Calculated properties

formula, case, method, remark, result
amorphous HfO₂ with 6.7×10¹⁴ OH/cm², "reaction GaCl3 → GaCl2* + Cl* at a full inhibitor layer of aniline (bound by aniline + OH* → C6H6N* + H2O; 4.2 per nm²), less one molecule per cell,, surface cell area 1.19 nm², p = 10 Pa", transition-state theory on HSE06-D3(BJ)//r²SCAN+rVV10, "not checked against measurements; in the adsorbed product the ligand only bridges to the surface; one patch of a glass that a learned potential made; the product can fall back, so it assumes a further step that takes 1 s; with estimated vibrations", "lg(r_net / s⁻¹) per site, competing pathways excluded, T = 150 °C -4.6; lg(r_net / s⁻¹) per site, competing pathways excluded, T = 250 °C -5.5; lg(r_net / s⁻¹) per site, competing pathways excluded, T = 350 °C -6.8"
bare ruthenium(0001), "reaction HfCp(NMe2)3 → C11H22HfN3* + H* (by C-H scission; HfCp(NMe2)3 = (cyclopentadienyl)tris(dimethylamido)hafnium) at a full inhibitor layer of benzenethiol (bound by PhSH → C6H5S* + ½ H2; 1.9 per nm²), in-plane cell area 1.57 nm²", r²SCAN+rVV10, "the inhibitors move aside, over an unknown barrier", C–H distance of the forming or breaking bond in the activated complex 1.52 Å; H–Ru distance of the forming or breaking bond in the activated complex 2.57 Å; C–Ru distance of the forming or breaking bond in the activated complex 2.18 Å
bare tungsten(110), "reaction Mo(C6H6)2 → C12H11Mo* + H* (by C-H scission) at a full inhibitor layer of aniline (bound by aniline → C6H6N* + ½ H2; 2.7 per nm²), surface cell area 1.48 nm², p = 10 Pa", transition-state theory on rev-vdW-DF2//r²SCAN+rVV10, "not checked against measurements; a structure isn't fully relaxed; assumes that the H is carried off; the inhibitors move aside, over an unknown barrier; with estimated vibrations", "lg(r_net / s⁻¹) per site, competing pathways excluded, T = 150 °C -5.7; lg(r_net / s⁻¹) per site, competing pathways excluded, T = 250 °C -4.7; lg(r_net / s⁻¹) per site, competing pathways excluded, T = 350 °C -4.0"
bare TiN(100), "reaction 2 C2H5S* → C4H10S* + S* at a full inhibitor layer of ethanethiol (bound by EtSH → C2H5S* + ½ H2; 5.0 per nm²), 1.78 nm² cell", r²SCAN+rVV10, -, S–C separation at the saddle point for the bond that breaks 2.59 Å; lower bound on ν_imag of the transition state 430 cm⁻¹; ZPVE contribution to the activation energy -0.06 eV